Simulation summary

## NiPd$_3$ (Pmm2)
r2SCAN meta-GGA results
electrons per atom (filled shells, Ni 3d): 8.6
band centre from the Fermi level (filled shells, Ni 3d): -2.20 eV
electrons per atom (filled shells, Pd 4d): 9.3
band centre from the Fermi level (filled shells, Pd 4d): -2.74 eV

## K$_3$Sc$_2$NpSe$_6$ (C2/m)
r2SCAN+rVV10 results
electrons per atom (filled shells, K 3p): 6.0
band centre from the valence band top (filled shells, K 3p): -14.48 eV
electrons per atom (filled shells, Sc 3d): 1.6
electrons per atom (filled shells, Np 6d): 2.0
electrons per atom (filled shells, Np 5f): 4.2
band centre from the valence band top (filled shells, Np 5f): -0.45 eV

## Rb$_4$U$_3$S$_{10}$ (Cmmm)
r2SCAN+rVV10 results
electrons per atom (filled shells, Rb 4p): 6.0
band centre from the valence band top (filled shells, Rb 4p): -10.13 eV
electrons per atom (filled shells, U 6d): 2.8
electrons per atom (filled shells, U 5f): 2.8
band centre from the valence band top (filled shells, U 5f): -1.24 eV
electrons per atom (filled shells, S 3p): 4.5

## K3Ce3US8 (R-3m)
r2SCAN+rVV10 results
electrons per atom (filled shells, U 5f): 2.8
band centre from the valence band top (filled shells, U 5f): -1.24 eV
electrons per atom (filled shells, S 3p): 4.7
band centre from the valence band top (filled shells, S 3p): -3.09 eV

## Li2ScTiS4 (P2/m)
r2SCAN meta-GGA results
electrons per atom (filled shells, Sc 3d): 1.7
electrons per atom (filled shells, Ti 3d): 2.6
band centre from the Fermi level (filled shells, Ti 3d): -2.97 eV
electrons per atom (filled shells, S 3p): 4.9
band centre from the Fermi level (filled shells, S 3p): -3.79 eV

## K$_5$Ce$_2$(SO$_4$)$_6$·H$_2$O (Cc)
r2SCAN+U results
electrons per atom (filled shells, Ce 4f): 0.9
band centre from the Fermi level (filled shells, Ce 4f): -1.03 eV

## Tl$_3$Ce$_3$FeSe$_8$ (R$\bar{3}$m)
r2SCAN+rVV10 results
electrons per atom (filled shells, Ce 4f): 1.1
band centre from the Fermi level (filled shells, Ce 4f): -0.50 eV

## CeAuPb (P6$_3$/mmc)
r2SCAN meta-GGA results
electrons per atom (filled shells, Pb 6s): 1.5
band centre from the Fermi level (filled shells, Pb 6s): -9.06 eV
electrons per atom (filled shells, Pb 6p): 3.0
band centre from the Fermi level (filled shells, Pb 6p): -2.34 eV